DFT results

We ran r²SCAN ΔSCF on r²SCAN+rVV10 geometries on a surface Mo atom (bonded to 2 O and 10 Mo, and to Cl of the adsorbate; 1.1 Å below the adsorbate-free surface's top heavy atom; one of 2 alike) beside intact adsorbed MoCl5 on O-covered Mo(110) (0.50 ML, threefold sites, 2×1) (adsorption density 0.89 nm⁻²) (remark: its lab check passed, but had no case like this; partly dissociated, with a bond stretched by over 18%; at best metastable, as a reacted form is lower) and found that its Mo 3d5/2 core-level binding energy relative to E<sub>F</sub> (calibrated against one experimental peak) is 228.34 eV, its Mo 3d5/2 binding energy shift relative to the substrate peak is 0.45 eV, its Mo 3d5/2 CLS in the initial-state approximation, relative to the substrate peak is 0.52 eV and its final-state (screening) contribution to the Mo 3d5/2 binding energy shift from the substrate line is -0.07 eV.

We ran RPBE ΔSCF on r²SCAN+rVV10 geometries on a Mo atom (in MoO2; bonded to 2 O, and to 2 Ru of the surface) of the adsorbed product of the step MoO2Cl* → MoO2* + Cl* (earlier: MoO2Cl2 dissociates at its bond to Cl) on bare Ru(0001) surface (adsorption density 0.99 nm⁻²) (remark: its lab check passed, but had no case like this; its calibration, in a metal, may not carry over; the product may have lower forms; less sure for a transition metal in a compound) and found that its Mo 3d5/2 core-level binding energy relative to E<sub>F</sub> (calibrated against one experimental peak) is 228.60 eV.

When a Mo atom (bonded to 3 O at 2.13 to 2.23 Å and 6 Mo at 2.57 to 3.39 Å; in the electrode's outer plane) in a stack of amorphous Al<sub>2</sub>O<sub>3</sub> sandwiched between Mo(110) electrodes with 6.2 additional O atoms/nm² is calculated with PBEsol ΔSCF on r²SCAN geometries (remark: atoms' shifts narrowly missed their lab check; one small model of the interface; the stack has a lower, rebuilt form), the Mo 3d5/2 core-level binding energy referenced to E<sub>F</sub> and calibrated against one experimental peak is 228.62 eV, the Mo 3d core-level shift (CLS) with respect to the mean line inside the electrode is 0.49 eV, the initial-state contribution to the Mo 3d core-level shift relative to the mean line inside the electrode is 0.62 eV and the total minus initial-state Mo 3d core-level shift, both referenced to the mean line inside the electrode is -0.13 eV.